HSE06 predicts that the Y4Co4Ga(010) surface (C2/m, no. 12) (4.0 Å film) (remark: doubtful: it includes the strain energy of another functional's geometry) has a surface energy of 1.22 J/m². HSE06 gives the Sr3Ca4(101) surface (I4/mmm, no. 139) (9.0 Å film) (remark: doubtful: it includes the strain energy of another functional's geometry) a surface energy of 0.42 J/m². HSE06 predicts that neutral indium on the bismuth site in In5Bi (R32, no. 155) (24-atom cell) has a density of states within about 0.4 eV of the Fermi level of 0.427 states/eV per atom. r2SCAN+SOC gives tungsten substituting for ruthenium in WC-type RuB (1 in 18) (remark: doubtful: it includes the strain energy of another functional's geometry) a substitution energy of 1.15 eV. r²SCAN predicts that rhodium substituting for cobalt in ScHfRuCo (F-43m, no. 216) (1 in 8) (remark: doubtful: the cells may be in different spin or electronic states, so their differences needn't come from the stated change) has a lattice constant a of 6.372 Å, a mean distance from the doped site to its 8 nearest neighbours of 2.783 Å and a change in volume per atom of 1.750 %. rVV10 gives a neutral S vacancy (site 1 of 4) in TaNb2MoS8 (Pmm2) (24-atom cell, from the pure elements) a formation energy of 3.05 eV. HSE06 predicts that Zr substituting for Sc (12-fold site) in Sc3Zn9Al2 (C2/m) (1 in 6) has a substitution energy of 0.33 eV. LDA gives tin substituting for molybdenum in A15 Mo3Ge (1 in 24) a density of states within about 0.4 eV of the Fermi level of 0.554 states/eV per atom. r²SCAN gives cadmium substituting for antimony (4-fold site) in LaCu2Sb2 (Cmme, no. 67) (1 in 12) a density of states within about 0.4 eV of the Fermi level of 0.246 states/eV per atom. PBEsol+SOC predicts that the neutral fluorine vacancy (site 1 of 9) in Li3VF6 (C2/c, no. 15) (60-atom cell) has a net spin moment of the cell of 13 μB, a largest spin moment on one atom of 2.275 μB and a largest orbital moment on one atom, in size of 0.170 μB. r²SCAN gives Zr4N5 (I4/m, no. 87) a formation energy of -1.79 eV per atom. r²SCAN gives NbV5Ni2 (P-4m2) a transverse speed of sound in a polycrystal of 3.627 km/s and an elastic Debye temperature of 511.3 K. r²SCAN gives lanthanum substituting for strontium in Sr2TiTaO6 (Fm-3m, no. 225) (1 in 8) a lattice constant a of 7.957 Å, a mean distance from the doped site to its 12 nearest neighbours of 2.776 Å and a change in volume per atom of 0.275 %. AM05 gives the V7Mo2(001) surface (C2/m, no. 12) (8.5 Å film) (remark: doubtful: it includes the strain energy of another functional's geometry) a surface energy of 3.17 J/m². PBEsol predicts that Cu4GaFe3S8 (C2) (remark: not the ground state; doubtful: it relaxed to a cell whose proportions differ from the given one's by over 8%) has a volume of 17.6 Å³ per atom. TPSS gives L12 TiPd3 (Pm-3m, no. 221) (remark: doubtful: the average over energy may be far from the value at the Fermi level itself, and can even change the other way) a density of states within about 0.4 eV of the Fermi level of 0.893 states/eV per atom. PBEsol predicts that TaFe3 (Pm-3m, no. 221) has a lattice constant a of 3.627 Å, a density of 12.13 g/cm³, a mean distance to the nearest neighbour of 2.564 Å and a mean distance from Ta to its 12 nearest neighbours of 2.564 Å. SevenNet-l3i5 (machine-learned potential) predicts that YInIr2O7 (Imma, no. 74) has a bulk modulus of 190 GPa. r2SCAN+rVV10 gives Co2ZnAl3 (P4/mmm, no. 123) a volume of 12.4 Å³ per atom. r²SCAN gives TiSi (Cmcm) a lattice constant a of 3.510 Å, a lattice constant b of 9.360 Å and a lattice constant c of 3.592 Å. r²SCAN predicts that bismuth substituting for germanium in SrMgGe (Pnma, no. 62) (1 in 8) has a lattice constant a of 7.837 Å, a lattice constant b of 4.619 Å, a lattice constant c of 8.810 Å, a mean distance from the doped site to its 9 nearest neighbours of 3.261 Å and a change in volume per atom of 3.130 %. HSE06 predicts that a 2D sheet of Mn2SnS6 (C2/m, no. 12) (2 layers) has a calculated band gap of 0.96 eV. HSE06 gives the (110) surface of TaPt2 (Immm) (11.4 Å film) a density of states within about 0.2 eV of the Fermi level of 0.369 states/eV per atom. r2SCAN+D3(BJ) predicts that the neutral chlorine vacancy (site 2 of 2) in ScAlCl6 (R3, no. 146) (32-atom cell) has a net spin moment of the cell of 1 μB and a largest spin moment on one atom of 0.432 μB.